DFT results

[r2SCAN+rVV10] K₃SbO [P1̄]: magnetic moment = 0.0 μB/atom
[r²SCAN] Bi₃Ga₅O₁₂ [P2]: density = 7.22 g/cm³, energy above competing phases = 31 meV/atom, cohesive energy = 4.53 eV/atom
[rev-vdW-DF2] BOI [Pnma]: formation energy = -1.3 eV/atom
[r2SCAN+rVV10] AuRh2S4 [P-3m1]: volume = 18 Å³/atom